DFT results

DFT (r2SCAN) predicts that an In atom (bonded to 5 O; 3.52 Å from the defect) at an O vacancy holding two H (charge 0; as two H on metals; the missing O was bonded to 4 In; nearest metals In at 1.9 Å, In at 2.4 Å, In at 2.6 Å, In at 3.5 Å and In at 3.6 Å) in amorphous In-Ga-Zn oxide (In:Ga:Zn = 2:1:1) (remark: not checked against measurements; a learned potential made the glass; includes a lasting rearrangement of the glass; with the core hole its sign may differ) has an initial-state In 1s binding-energy shift (relative to its element's mean in the defect-free film) of 0.08 eV and an initial-state In 1s binding-energy shift (relative to the same atom without the defect) of 0.07 eV.
scalar-relativistic LDA gives a neutral P atom interacting with a neutral Cr atom in vacuum (lowest state found, referenced to the free atoms) (remark: not checked against measurements) an interaction energy (1.1 Å apart) of 36.87 eV, an interaction energy (1.2 Å apart) of 22.52 eV, an interaction energy (1.3 Å apart) of 13.39 eV, an interaction energy (1.4 Å apart) of 7.062 eV, an interaction energy (1.5 Å apart) of 2.773 eV and an interaction energy (1.6 Å apart) of -0.016 eV.
a collision-limit estimate on ωB97M(2)//PBE0-D3(BJ) predicts that the gas-phase reaction [Ge(NMe2)2]2 → 2 Ge(NMe2)2 (remark: not checked against measurements) has a log10 of an upper bound on the high-pressure rate constant in s⁻¹ (200 °C) of 10.5 and a log10 of an upper bound on the high-pressure rate constant in s⁻¹ (300 °C) of 12.1.
r²SCAN+rVV10 gives an N atom (in C12H31N4W; bonded to H, 2 C and W; donating an H bond to O) of reacted W(NtBu)2(NMe2)2 (turned into C12H31N4W (with H from the slab, on O)) on α-SiO2(0001) (quartz) with 9.7 geminal Si–OH groups per nm² (coverage 0.70 × 10¹⁴ cm⁻²) (remark: other products may be lower) a bond length N-H of 1.02 Å, a bond length N-C of 1.47 Å, a bond length N-W of 2.30 Å, a hydrogen-bond length from H to its acceptor (donated to O) of 2.00 Å and a height above the adsorbate-free surface's top heavy atom of 1.9 Å.
rev-vdW-DF2 on r²SCAN+rVV10 geometries predicts that the reaction Si-CH3 + NH3 → Si-NH2 + CH4 of one molecule with one Si-CH3 bond in Si40C44H60 model of a-SiC:H at 42 at% H (via the lowest-energy TS located among the bonds studied) (remark: barely checked against measurements; the glass is a bond-switching model; probably about 0.2 eV too low, to judge by coupled cluster on molecules) has an activation barrier (from the molecule's lowest state beside the bond) of 1.87 eV.
r²SCAN+rVV10//rev-vdW-DF2 gives the surface reaction CHNH_ads → CH_ads + NH_ads at the Al-terminated (001) surface of θ-CuAl2 (remark: the same calculation in rev-vdW-DF2 missed its lab check) an activation barrier from the adsorbed reactant of 1.08 eV.
hybrid DFT (HSE06) gives polar orthorhombic (Pca21) HfO2 with Si on 3.12% of the cation sites (stress-free, one quasi-random Hf31SiO64 cell, single domain, axis 1 the long one and 3 along the polarization as counted from fluorite) (remark: not checked against measurements) an elastic constant C44 of 90 GPa, an elastic constant C55 of 69 GPa and an elastic constant C66 of 116 GPa.
DFT (r2SCAN) gives an In atom (with a share of the trapped electrons; neighbours O at 2.15, 2.20, 2.24, 2.25 and 2.27 Å; nearest metal In at 3.13 Å; 1.78 Å from the defect) at an O vacancy (charge 0; the missing O was bonded to 3 In; nearest metals In at 1.8 Å, In at 1.8 Å, In at 2.1 Å, Ga at 3.6 Å and Zn at 3.7 Å) in In-Ga-Zn oxide (amorphous, 3:1:2 metal atomic ratio) (remark: such values missed their lab check, which had only other elements; a learned potential made the glass) a quadrupole coupling C_Q of ¹¹⁵In of -96 MHz and a field-gradient asymmetry η of 0.83.